MACE-MPA-0 (machine-learned potential) predicts that the (001) tetragonal Li2MnCoAs2 surface [P-4m2, no. 115] (6.2 Å thick film) has a surface energy of 0.3 J/m2.
SevenNet-l3i5 (machine-learned potential) predicts that a substitutional lithium impurity at the gold site in cubic Mo6IrAu [Pm-3, no. 200] (1/4 substitution) has a substitution energy of 0.6 eV.
DFT (r2SCAN) predicts that monoclinic MgZnCdO3 [Cm, no. 8] (remark: doubtful: it includes the strain energy of another functional's geometry) has an energy of mixing from MgZn2O3 and MgCd2O3 in the Cm structure of -2.362 meV/atom.
DFT (LDA) predicts that the (110) tetragonal FeCoPtNi surface [P4mm, no. 99] (5.5 Å thick film) (remark: doubtful) has a density of states within about 0.2 eV of the Fermi level of 1.299 states/eV per atom and a largest spin moment on one atom of 2.899 μB.